Computed values

## β-Ga2O3 (C2/m), Al on Ga's site next to Be on Ga's site, charge 0, spin 1/2, on the Ga site with 4 O at a mean 1.84 Å and the Ga site with 6 O at a mean 2.00 Å, about C1 symmetry, nucleus: O with 1 Be at 1.60 Å and 2 Ga at 1.83 to 1.94 Å, 2.7 Å from the atom with the most spin, the lower in isotropic coupling's size of 2 such
HSE06 hybrid DFT results
¹⁷O isotropic hyperfine coupling constant: -2.96 MHz
A_dip(¹⁷O) (A∥ = A_iso + 2A_dip): -3.99 MHz
¹⁷O quadrupolar coupling constant CQ: 5.61 MHz
EFG asymmetry (Vxx − Vyy)/Vzz: 0.41
spin-up minus spin-down electron count in the atom's Voronoi cell: 0.020 electrons
s-projected spin magnetization within the atom's PAW sphere: 0.001 electrons

## initially clean Al(111) with 10.9 F atoms added per nm², recoil ejection of AlF from the surface, kick along the outward normal to the group AlF as a whole with ligands that it shared with its neighbours, which has 6 Al-Al and 1 F-Al bonds to the surface and whose Al lies 4.28 Å below the highest atom, 0.83 nm² cell at 0 K
RPBE on r2SCAN geometries results
remark: the same calculation in r2SCAN missed its lab check on differences between elements' cohesive energies
energy cost of removing a neutral AlF group with both fragment and surface held rigid: 3.52 eV

## a-SiO₂ with 4.1 Si-CH₃ groups/nm², etch step (*O)2Si(CH3)2 + HF(g) + NH3(g) → (*O)SiF(CH3)2 + *OH + NH3(g) (HF breaking the Si-O back bond, with NH3 as the proton's relay), at the Si that starts bonded to O at 1.64, O at 1.65, C at 1.84 and C at 1.85 Å, whose 1.64 Å bond breaks, 1.45 nm² cell
rev-vdW-DF2//r2SCAN+rVV10 results
remark: not checked against measurements; may include the release of crowding strain; one patch of a glass that a learned potential made; one site of one small amorphous model
energy of reaction for infinitely separated reactants and products: -0.42 eV
final-state energy relative to the separated reactants (products still adsorbed): -1.07 eV

## NbCl₅(ads) → NbCl₄(ads) + Cl(ads) on Si-terminated NbSi₂(101̄2), N(CH₃)₂-precovered at 3.3 nm⁻², 1.53 nm² cell
r2SCAN+rVV10//rev-vdW-DF2 results
remark: the same calculation in rev-vdW-DF2 missed its lab check on clean surfaces' barriers; the layer rearranges into a higher form than its reference, and a lower one may exist; the saddle has no imaginary mode on a rigid slab; the surface itself rearranges; the search may have missed a lower arrangement of the layer
activation energy from the adsorbed reactant: 0.18 eV

## clean Ta(110), Mg atom (in C10H8Mg; bonded to 7 C, and to 3 Ta of the surface) of reacted MgCp2 (split into C10H8Mg (on Ta) and 2 × H (on Ta)), coverage 0.81 per nm²
r2SCAN+rVV10 results
remark: other products may be lower
d_min(Mg–C): 2.26 Å
maximum Mg–C bond length: 2.54 Å
minimum adsorbate–substrate bond length d(Mg–Ta): 2.77 Å
longest Mg–Ta(surf) bond length: 3.47 Å
z − z(top heavy atom of the adsorbate-free surface): 2.6 Å

## HfZrO4 (Pc), N on O's site next to Ta on Hf's site, polar orthorhombic phase, Hf and Zr in alternate (001) planes, charge +1, spin 1/2, on the O site with 2 Hf and 1 Zr at a mean 2.11 Å, about C1 symmetry, nucleus: Zr with 6 O at 2.03 to 2.26 Å and 1 N at 2.28 Å, 2.28 Å from the atom with the most spin
r2SCAN on HSE06 geometries results
remark: hardly checked against measurements for such a metal; this charge is never the stable one; the isotropic part is numerically unsure by about 3 MHz; the isotropic part lacks core polarization; in a test radical the isotropic part was over 25% off the all-electron value
⁹¹Zr isotropic hyperfine coupling constant: 9.79 MHz

## the reaction HCOOH* → COOH* + H* on Rh(211) precovered with 1.7 acac per nm², 1.78 nm² cell, acac: acetylacetonate
rev-vdW-DF2 results
remark: not checked against measurements
reaction energy relative to isolated adsorbed species, without coadsorbate interactions: -0.94 eV

## a-InGaZnO (In:Ga:Zn = 1:3:2), O atom (neighbours Zn at 1.86 Å (which has 2 O), Ga at 1.87 Å (5 O), Zn at 1.97 Å (4 O); 1.79 Å from the defect) at an O vacancy with one H 3.9 Å away (charge 0; as H on metal; the missing O was bonded to 2 Ga and 1 Zn; the metals nearest to the vacant site are Zn at 1.4 Å, Ga at 1.9 Å, Ga at 2.3 Å, Zn at 3.1 Å and Zn at 3.7 Å)
LAK on r2SCAN geometries results
remark: not checked against measurements; a learned potential made the glass; this form is never the stable one in HSE06
isotropic hyperfine interaction constant of the ¹⁷O nucleus: -38.2 MHz
smallest-magnitude principal component of the oxygen-17 hyperfine interaction: -25.1 MHz
¹⁷O hyperfine coupling Ayy (intermediate-magnitude principal value): -25.3 MHz
largest-magnitude ¹⁷O A-tensor principal component: -64.3 MHz

## gaseous InMe2(CH2Ph), name: (benzyl)dimethylindium
G0W0@ωB97X-D3(BJ)//ωB97X-D3(BJ) results
remark: not checked against measurements
IE of occupied level 14, numbered from the top with degenerate levels merged: 19.5 eV
IE of occupied level 15, numbered from the top with degenerate levels merged: 21.3 eV
IE of occupied level 16, numbered from the top with degenerate levels merged: 23.3 eV
IE of occupied level 17, numbered from the top with degenerate levels merged: 23.7 eV
IE of occupied level 18, numbered from the top with degenerate levels merged: 24.1 eV
IE of occupied level 19, numbered from the top with degenerate levels merged: 26.2 eV

## clean bixbyite In₂O₃(111) surface, surface In atom (bonded to 5 O, and to O of the adsorbate; 1.2 Å below the adsorbate-free surface's top heavy atom; one of 2 alike) beside intact adsorbed hexafluoroacetylacetone (enol), coverage 0.56 per nm²
HSE06 ΔSCF on r2SCAN+rVV10 geometries results
remark: its lab check passed, but had no case like this; its calibration, in a metal, may not carry over
In 3d5/2 core ionization energy (relative to the vacuum level of the surface with no adsorbate, calibrated using one experimental peak): 449.52 eV

## bare, unpassivated (1̄11) surface of the monoclinic polymorph of HfO₂, Cl atom (in Cl3Si; bonded to Si, and to Hf of the surface; Cl-Si 2.22 Å, Cl-surface Hf 2.67 Å) of the adsorbed product of the step SiCl3* → SiCl2* + Cl* (earlier: Si2Cl6 dissociates at its bond to SiCl3; SiCl3 = trichlorosilyl), coverage 0.76 per nm²
r2SCAN on r2SCAN+rVV10 geometries results
remark: the product may have lower forms
atoms-in-molecules (AIM) charge on Cl in the ground state: -0.73 e
atoms-in-molecules (AIM) charge on Cl with the core vacancy present and its charge counted: -0.03 e
adsorbate Bader electron gain in the core-hole state (overstates charge transfer): 0.20

## wurtzite AlN, titanium on the aluminum site, neutral, 1 unpaired electron, 1e20 defects/cm³
HSE06 (partly with r2SCAN force constants) + T-matrix and Boltzmann transport results
remark: the same calculation in r2SCAN missed its lab check; leaves out scattering by the defect's spin or reorientation
mean defect-induced phonon scattering rate at 2 THz: 0.99 ns⁻¹
mean defect-induced phonon scattering rate at 3 THz: 9.9 ns⁻¹
mean defect-induced phonon scattering rate at 4 THz: 150 ns⁻¹
mean defect-induced phonon scattering rate at 6 THz: 110 ns⁻¹
mean defect-induced phonon scattering rate at 12 THz: 58 ns⁻¹

## baddeleyite (ZrO₂), rhodium on the zirconium site, charge +2, spin 3/2, about C1 symmetry, nucleus: O with 3 Zr at 2.18 to 2.25 Å and 1 O at 2.49 Å, 2.87 Å from the atom with the most spin
HSE06 hybrid DFT results
remark: a lower, rearranged state exists
net p-electron spin within the atom's projector augmented-wave sphere: 0.658 electrons

## reaction Ru(dmbd)(CO)3* → Ru(CH3C(CH2)C(CH2)CH2)(CO)3* + H* on Ru(10-15) precovered with 5.9 O per nm², 1.69 nm² cell, dmbd: 2,3-dimethylbutadiene
rev-vdW-DF2 results
remark: this method missed its lab check on clean surfaces' barriers; the barrier may be too high, as the path starts above the reactants' lowest state; the layer rearranges into a higher form than its reference, and a lower one may exist; the search may have missed a lower arrangement of the layer; the clean surface was searched harder than the layer; it binds differently on the clean surface
coverage-induced shift of the transition-state energy from its clean-surface value, both relative to the gas phase: 2.34 eV

## Ti(CH3)Cp2 adsorbed on Si-terminated TiSi(210) (axes b < c < a)
rev-vdW-DF2 results
q_Bader(ads): 0.10 e
Δφ on adsorption at 1.95 nm² per adsorbate: -0.78 eV
highest unscaled harmonic adsorbate frequency ω_max: 3158 cm-1

## clean Ir(111), ordered monolayer of the thiol C11H25NS (R-SH → RS* + ½ H2, R = 11-aminoundecyl)
optB88-vdW on rev-vdW-DF2 geometries results
remark: this kind of calculation missed its lab check
grafting density giving the lowest per-molecule energy (of 3.93, 4.49 and 5.24): 3.93 molecules/nm²

## Si₂N₂O (No. 36), boron on the silicon site, net spin 2 μB at charge +1 and 1 μB at charge 0
DD-r2SCAN results
remark: such values missed their lab check
vertical emission energy for recombination of a conduction band electron with the defect in charge state +1: 5.72 eV
vertical photoionisation energy for electron release from charge state 0: 7.99 eV
Eem for hole capture at q = 0 (vertical, if radiative): 0.06 eV
vertical photoionisation energy for hole release from charge state +1: 2.33 eV

## fully passivated Ge(100)-2×1 with one SH on each dimer atom along one side of the row and one H on each along the other, band of the S-H stretch of weakly hydrogen-bonded SH bonded to Ge (the lower in wavenumber of 2 such; one mode per cell) at the reacting site after the step S-H* + Hf(NMe2)4 → S-Hf(NMe2)3* + HNMe2, 1.3 nm² cell
rev-vdW-DF2 results
remark: not checked against measurements; the product may have lower forms
IR intensity per cell with the field normal to the surface: 3.4 km/mol

## Ni(CO)₄* dissociation into Ni(CO)₃* and CO* on the Al/Ni-terminated NiAl(110) surface
rev-vdW-DF2 results
remark: this method missed its lab check; no saddle was found on the path
energy of the highest point on the proposed path relative to the adsorbed reactant: 0.00 eV
peak energy of the proposed reaction pathway with respect to the gaseous reactant: -1.73 eV

## GaP (F-43m) with Si replacing 3.12% of the Ga atoms (7.7×10²⁰ cm⁻³), periodic array of neutral dopants, at the undoped r2SCAN lattice, no spin-orbit coupling
LAK on r2SCAN geometries results
remark: not checked against measurements; the sampled k-points may miss some valleys
Fermi level relative to the conduction band minimum of the undoped host at the same electron concentration with a jellium background: 0.211 eV

## O vacancy close to the GaN(11̄00)/SiO₂ interface, 0.7 Å into the amorphous SiO2 from interface 1, at a site bonded to 1 Ga + 1 Si
r2SCAN meta-GGA results
remark: one site in one model; one charge is only metastable; the same calculation in HSE06 missed its lab check
+2/+1 trap level above the GaN valence band edge: -0.25 eV

## (110) SrTiO₃/CaTiO₃ perovskite SL, 3 and 1 cation planes in turn, stress-free, space group Pnc2, pseudocubic axes a ≤ b
GGA-PBEsol results
remark: the same calculation in r2SCAN+rVV10 missed its lab check; the cell is polar, so this may be a frozen ferroelectric's response; omits the quantum motion that keeps real SrTiO3 non-polar
polar soft-mode frequency ωSM along a: 58 cm-1
soft-mode frequency ωs in the b direction: 58 cm-1
soft-mode frequency along the c axis: 74 cm-1
relative weight of the soft mode in the phonon part of the permittivity (E ∥ a): 0.52
fraction of the b-axis ionic permittivity due to the soft mode: 0.52
soft-mode dielectric strength normalised to the sum over all polar phonons (E ∥ c): 0.42

## first intermediate (INT1) of the GeH(OH)₂-SiH₃ + NH₂O⁻ reaction in water (Ge–Si bond cleavage, cluster model of SiGe), 3 further explicit waters, etchant at 1 mol/L, associative path; at this point: adduct
B3LYP-D4/C-PCM results
Ge–Si distance to the leaving group: 2.404 Å

## SiCl₃I* → SiCl₂I* + Cl* on the Si/Ti-terminated C54-TiSi₂(131) surface (lattice parameters a < b < c)
RPBE//rev-vdW-DF2 results
remark: it probably has a faster way to split; further bonds break past the saddle
transition-state energy referenced to the vapor-phase reactant: -0.65 eV

## the reaction Co(CH3C(O)CHC(CH2)O)(acac)* → Co(acac)* + CH3C(O)CHC(CH2)O* on Si-terminated CoSi2(111), acac: acetylacetonate
RPBE//rev-vdW-DF2 results
remark: the saddle has no imaginary mode on a rigid slab; the barrier may be too low, as DFT didn't follow the whole path; the top lies below the separated reactants or products
activation energy from the adsorbed reactant: -0.11 eV

## ScAl7N8 (Cm), interstitial Li, an ordered alloy
r2SCAN meta-GGA results
Bader charge of the Li atom in charge state +1: 0.83 e

## 4H-SiC (No. 186), titanium on the silicon site next to phosphorus on the carbon site, 4H polytype, charge 0, spin 1/2, on the quasi-cubic site of C and the quasi-cubic site of Si, about Cs symmetry, nucleus: Si with 3 C at 1.86 to 1.87 Å and 1 P at 2.15 Å, 3.76 Å from the atom with the most spin, mean of 2 alike
PBEsol on HSE06 geometries results
remark: not fully relaxed; the isotropic part lacks core polarization
isotropic hyperfine interaction with the ²⁹Si nucleus: -22.4 MHz
²⁹Si anisotropic hyperfine parameter b (with A∥ = a + 2b): -1.39 MHz

## MoI₄(ads) → MoI₃(ads) + I(ads) on Mo₃Si(110) (Si termination, Cl precoverage 7.4 nm⁻²), 1.35 nm² cell
rev-vdW-DF2 results
remark: this method missed its lab check on clean surfaces' barriers; the layer rearranges into a higher form than its reference, and a lower one may exist; any barrier to entering the layer is left out
transition-state energy referenced to the vapor-phase reactant: -0.81 eV

## amorphous Ga-Zn oxide (Ga:Zn = 2:1), O atom (bonded to 2 Ga and 1 Zn; to 2 Ga and 2 Zn without the defect; 3.05 Å from the defect) at an O vacancy (charge 0; the missing O was bonded to 2 Ga and 2 Zn; nearest metals Ga at 1.6 Å, Ga at 1.8 Å, Zn at 2.5 Å, Zn at 2.6 Å and Zn at 2.8 Å)
LAK on r2SCAN geometries results
remark: such values missed their lab check; a learned potential made the glass
¹⁷O quadrupolar coupling constant C_Q: 2.40 MHz

## zinc-blende SiGe, silicon monovacancy next to tin on the germanium site, an ordered alloy, charge -1, spin 1/2, about Cs symmetry, nucleus: Sn with 3 Si at 2.73 Å and 3 Ge at 2.94 to 3.02 Å, part of the defect, 3.02 Å from the atom with the most spin
HSE06 hybrid DFT results
remark: sensitive to the k-mesh
spin-up minus spin-down electron count in the atom's Voronoi cell: -0.006 electrons
s-projected spin magnetization within the atom's PAW sphere: -0.007 electrons
net p-electron spin within the atom's projector augmented-wave sphere: -0.022 electrons
Nd↑ − Nd↓ in the atom's PAW sphere: 0.019 electrons

## platinum interstitial in amorphous Al₂O₃, charge -1, Fermi level at mid-gap, mean over cells' lowest sites
HSE06 on r2SCAN geometries results
remark: not checked against measurements; a learned potential made the glass
insertion energy relative to an isolated Pt atom: -0.53 eV

## Mo(110) with half a monolayer of O adsorbed at three-fold hollows in a (2×1) pattern, N atom (in C8H21N2Si; bonded to H, C and Si; donating an H bond to O) of reacted SiH2(NHtBu)2 (split into C8H21N2Si (on O) and H (on Mo)), coverage 0.55 per nm²
r2SCAN+rVV10 results
remark: other products may be lower
d_N-H: 1.02 Å
d_N-C: 1.51 Å
d_N-Si: 1.75 Å
donated H-bond length (H···O): 2.20 Å
z − z(top heavy atom of the adsorbate-free surface): 1.6 Å